{"compound": "TiIr₂Al₃", "space_group": "P3̄m1, trigonal", "method": "MACE-MPA-0 (machine-learned potential)", "Hill-averaged shear modulus GH [GPa]": 59.99, "E_Hill [GPa]": 158.2, "elastic stiffness constant C11 [GPa]": 247.8, "elastic stiffness constant C12 [GPa]": 97.89, "elastic stiffness constant C13 [GPa]": 87.48, "elastic stiffness constant C33 [GPa]": 265.8}
{"compound": "cesium tin(IV) bromide (Cs₂SnBr₆)", "space_group": "Fm3̄m, cubic", "system": "on the lattice of Cs2SnI6", "method": "PBE", "calculated band-gap energy [eV]": 1.77}